DFT results

| crystal | symmetry | case | functional | p-type Seebeck coefficient S (10¹⁹ cm⁻³, 300 K, AMSET) [μV/K] |
|---|---|---|---|---|
| SnS | Pnma, no. 62 | temperature: 300, carriers: holes, doping: 19 | AMSET in r2SCAN with spin-orbit coupling | 219 |